compound	symmetry	method	atomic volume [Å^3/atom]
MgCdO2	Cm	MACE-MPA-0 (machine-learned potential)	14.4